formula; system; method; closest tellurium–molybdenum distance, charge state +1 [Å]; Δr(Te) from the lattice site, q = +1 [Å]; closest tellurium–molybdenum distance, charge state 0 [Å]; Δr(Te) from the lattice site, q = 0 [Å]
beta-MoSi₂; Te atom occupying a Si lattice site; DD-RSH-CAM; 2.63; 0.01; 2.64; 0.01